First-principles data

[GGA-PBEsol] Rb4Te3Se in Pm, +1.5% biaxial strain in the (001) plane: mean electron mass = 0.60 m_e
[GGA-PBEsol] Ni2PtAl3 in Cmmm: energy of formation = -0.76 eV/atom
[PET-OMat-S (machine-learned potential)] ordered ScAs0.75P0.25 in Pm-3m, #221: lowest optical phonon at the zone centre (negative if imaginary) = 107.1 cm⁻¹
[GGA-PBEsol] Ti2IrGa3 in R-3m, #166: volume = 15.0 Å³/atom
[GGA-PBEsol] PbZn4S3Te2 in I4/mmm, #139: energy of formation = -0.29 eV/atom
[WC] TaWCo3Cu in R3m: density of states within about 0.2 eV of the Fermi level = 1.638 states/eV per atom, spin polarisation near the Fermi level = -26.77 %, largest spin moment on one atom = 0.749 μB
[SCAN+rVV10] Pd2B in Pnnm, #58: computed band gap = 0.00 eV
[vdW-DF3-opt1] lithium disulfide in P63/mmc, #194: computed smallest direct gap = 1.123 eV
[v2-sregTM] La5Ag4Cd in P4/mmm, #123, ε_biax = +1% in the (001) plane: density of states within about 0.2 eV of the Fermi level = 1.208 states/eV per atom
[r2SCAN meta-GGA] K3Tl2AuO2Te in P-4m2, #115 (remark: doubtful): hole mass (harmonic mean over directions) = 0.852 m_e
[HSE06 hybrid DFT] cubic aluminum nitride in F-43m, #216, at 3 GPa: mean electron mass = 0.36 m_e
[HSE06 hybrid DFT] SnZnSi2O6 in R3, #146: computed smallest direct gap = 4.147 eV, median energy of the optical transitions = 10.02 eV